DFT results

r2SCAN+rVV10 predicts that a shorted capacitor of polar (Pca21) Hf0.5Zr0.5O2 (001) on Ti-ended TiN(111) and under Al(111) (8 cation planes thick, ordered alloy, rock-salt TiN and fcc Al strained to fit the film, abrupt single-domain model, polarization counted from cubic fluorite, polarized away from the top interface) (remark: the same calculation in HSE06 missed its lab check; the top electrode is strained by up to 6.9%; an electrode reconstructed; the film became distorted at an interface) has an n-type SBH (polarization away from the interface) of 1.30 eV, an n-type Schottky barrier with polarisation pointing towards the interface of 0.38 eV, a hole SBH at the interface on the tail side of the polarization vector of 3.25 eV and a hole Schottky barrier height with polarization pointing toward the interface of 4.17 eV.